DFT results

Within r2SCAN meta-GGA, NaCu$_4$S$_4$ (space group No. 164) is found to have a volume per atom of 17 A^3/atom.
Tl$_2$AgLuCl$_6$ (space group No. 2) was studied in r2SCAN+rVV10, where its volume per atom equals 27 A^3/atom.